{"compound": "CsCl-type LaAg", "space_group": "Pm-3m", "system": "r2SCAN structure", "method": "r2SCAN with spin–orbit coupling", "remark": "the lattice has imaginary phonons at 295 K in one or more functionals", "average Fermi velocity [×10⁵ m/s]": 6.34}
{"compound": "substrate-free ZrO₂ film with a thickness of 5 cation layers, cut parallel to the (111) plane of the polar Pca21 crystal", "system": "polar c axis, +1.5% in-plane biaxial strain, unpassivated", "method": "PBEsol on r2SCAN+rVV10 geometries", "remark": "not checked against measurements", "total energy of the uncleaved crystal at matching strain relative to that of undeformed monoclinic bulk (space group P21/c) [meV per cation]": 73.2, "electron potential energy in vacuum outside the positive polar surface minus that outside the negative one [eV]": -1.07}
{"compound": "4H-SiC", "system": "Si-vacancy-assisted migration of Si-site Al, path: the lowest for long-range travel within one plane, charge -1", "method": "PBEsol", "remark": "a rival form or path lies close; the pair may not be bound; the supercell may bias an open shell's anisotropy; not checked against measurements", "biaxial strain sensitivity of the activation energy for migration, (001) plane, tension positive [meV/%]": -297, "minimum strain derivative of the migration barrier over orientations, uniaxial stress along [100] (tensile strain positive) [meV/%]": -173, "largest (most positive) strain coefficient of the migration energy among orientations, under uniaxial tension along [100] [meV/%]": -20}
{"compound": "a-InGaZnO₄ obtained at a quenching rate of 3 K ps⁻¹", "system": "In atom (with a share of the trapped electrons; neighbours O at 2.08, 2.22 and 2.28 Å; nearest metal Zn at 2.75 Å; 3.24 Å from the defect) at interstitial H (charge -1; as a hydroxyl; nearest metals Zn at 2.5 Å, Zn at 2.6 Å, Ga at 2.7 Å, Zn at 2.8 Å and Ga at 3.2 Å)", "method": "LAK ΔSCF on r2SCAN geometries", "remark": "not checked against measurements; a learned potential made the glass; metals trap two of the electrons, and in HSE06 such forms are almost never as stable as charge +1; includes a lasting rearrangement of the glass; without the cell's charged background, about 0.2 eV higher per unit of positive charge", "indium 3d core-level binding energy minus its mean value in the film without defects [eV]": -0.19}